{"formula": "rearrangement of the cyclic adsorbate C(CH)CCCHCH to adsorbed CHCCHCHCC on the silicon-terminated (011) facet of PtSi in the b < a < c setting", "xc": "rev-vdW-DF2", "remark": "not checked against measurements", "reaction energy with each species adsorbed separately [eV]": 0.68}
{"formula": "one Br atom filling a single Ni vacancy 3.8 Å beneath the Si-terminated (111) facet of NiSi2", "case": "Br shifts off the site during geometry optimization", "xc": "rev-vdW-DF2", "vertical offset of Br above the highest atoms of the clean substrate [angstrom]": -2.72, "Br off-centering distance [angstrom]": 1.25, "Br–Si nearest-neighbour distance [angstrom]": 2.32, "AIM atomic charge q_Br [e]": -0.75, "maximum host-atom displacement [angstrom]": 1.03}
{"formula": "the gas-phase dissociative ionization e⁻ + WCl6 → WCl5 + Cl⁺ + 2 e⁻", "xc": "ωB97M-V//ωB97X-D3(BJ)", "remark": "not checked against measurements", "thermodynamic threshold (T = 0 K) [eV]": 14.85}
{"formula": "amorphous Si36F8O68 representing fluorosilicate glass (SiOF) with 7 at.% F", "case": "reaction Si-F + NH3 → Si-NH2 + HF of one molecule with one Si-F bond, at one 1.58 Å bond picked for a low transition state, with the attacked Si bonded to F at 1.58, O at 1.60, O at 1.61 and O at 1.62 Å, and the leaving F to Si at 1.58 Å, the 2nd of 2 such", "xc": "PBE0-D3(BJ) on r2SCAN+rVV10 geometries", "remark": "the glass is a bond-switching model", "theoretical E_g (Γ point, unreacted cell without the molecule) [eV]": 8.45, "theoretical HOMO–LUMO gap of the reactant-complex cell at Γ [eV]": 8.04, "theoretical E_g (supercell, Γ, product state) [eV]": 6.89}
{"formula": "β-Si3N4(0001) with 6.0 OH and 6.0 NH per nm²", "case": "tris(acetylacetonato)ruthenium adsorbed, 1.50 nm² cell", "xc": "transition-state theory on r2SCAN+rVV10", "remark": "not checked against measurements; a lower, reacted state exists; the slab has a lower form", "Arrhenius activation energy of molecular desorption at 250 °C [eV]": 0.88, "log₁₀ of the Arrhenius prefactor for desorption of the intact molecule, in s⁻¹, at 250 °C": 19.9, "log10(k_des/s⁻¹) for molecular desorption at 150 °C": 9.3, "log10(k_des/s⁻¹) for molecular desorption at 250 °C": 11.3, "log10(k_des/s⁻¹) for molecular desorption at 350 °C": 12.7}
{"formula": "amorphous mixed oxide of indium, gallium and zinc in the atomic proportions 1:3:6", "case": "Zn atom (bonded to 4 O; 3.78 Å from the defect) at an O vacancy holding two H (charge 0; as two H on metals; the missing O was bonded to 1 Ga and 3 Zn; nearest metals Ga at 1.9 Å, Zn at 2.0 Å, Zn at 2.0 Å, Zn at 2.3 Å and Ga at 3.4 Å)", "xc": "LAK on r2SCAN geometries", "remark": "such values missed their lab check; a learned potential made the glass; the sign means little, as η is near 1", "QCC C_Q for Zn-67 [MHz]": 8.7}
{"formula": "N on O's site in amorphous In-Zn oxide (In:Zn = 2:1)", "case": "at an O site originally bonded to In at 2.09 Å, In at 2.22 Å, In at 2.25 Å, Zn at 2.47 Å", "xc": "DD-PBE0", "remark": "a learned potential made the glass; not checked against measurements, and a related check on crystals missed; a single hole may be bound too weakly; one site in one model; includes a lasting rearrangement of the glass", "correlation energy U including structural relaxation [eV]": -2.01}
{"formula": "gaseous AlH2I", "case": "name: dihydridoiodoaluminium", "xc": "B2GP-PLYP-D3(BJ)//ωB97X-D3(BJ)", "first vertical ionization energy [eV]": 9.82, "adiabatic ionization energy (AIE) [eV]": 9.45}
{"formula": "isolated neutral S–Ni atom pair", "case": "energies in the center-of-mass system, collision at zero impact parameter, lowest state found", "xc": "scalar-relativistic MP2", "remark": "not checked against measurements", "minimum internuclear distance at a collision energy of 3000 eV [angstrom]": 0.3187}
{"formula": "the reaction SiC* → C* + Si* on Ru/Si-terminated CsCl-type RuSi(110)", "xc": "rev-vdW-DF2", "TS C···Si distance (bond cleavage) [angstrom]": 2.15, "absolute value of the transition-state imaginary frequency, frozen slab [cm^-1]": 89, "Q_ads^TS (Bader, net) [e]": -1.43, "ΔZPE‡ (forward) [eV]": -0.03}
{"formula": "3-atom Ru cluster on a single sheet of h-BN", "case": "minimum-energy surface-parallel geometry", "xc": "r2SCAN+rVV10", "closest Ru···Ru contact within the cluster [angstrom]": 2.46, "d_min to surface N [angstrom]": 2.36, "Q_Bader of the cluster [e]": 0.30, "net spin magnetisation of the cluster by Hirshfeld partitioning [μB]": 7.8, "adhesion energy relative to the free cluster frozen in its supported geometry (positive = bound) [eV]": 1.09}
{"formula": "reaction Rh(s) + Al(CH3)3(g) → RhAl(s) + 3/4 C(s) + 9/4 CH4(g)", "xc": "optB88-vdW//rev-vdW-DF2", "remark": "this method missed its lab check, putting depositions too far uphill", "ZPE-uncorrected reaction energy (electronic energies only) [eV]": -3.25, "free energy of reaction, ΔG_r, at 200 °C and a partial pressure of 1 bar for each gas [eV]": -3.56, "free energy of reaction, ΔG_r, at 300 °C and a partial pressure of 1 bar for each gas [eV]": -3.63, "free energy of reaction, ΔG_r, at 400 °C and a partial pressure of 1 bar for each gas [eV]": -3.69}